Simulation summary

## hexagonal Al1 As1 H1 Na1 (#186), -2% [11-20] uniaxial strain
evGW@r2SCAN results
computed bandgap energy: 3.30 eV

## trigonal ordered Sc0.5In0.5N (#164)
evGW@r2SCAN results
computed bandgap energy: 1.86 eV